Computed values

Crystal & Symmetry & System & Functional & Strain-induced change in total energy [meV per atom] & Applied uniaxial stress (σ > 0 for tension) [GPa] \\
\hline
RbKH2I4 & I422 & +3% strain along the [100] axis, no transverse cell relaxation & PBEsol & 1.540 & 0.548 \\
Mg2Cd3S3Se2 & Imm2 & uniaxial strain ∥ [001]: +1% & r2SCAN & 0.180 & 0.257 \\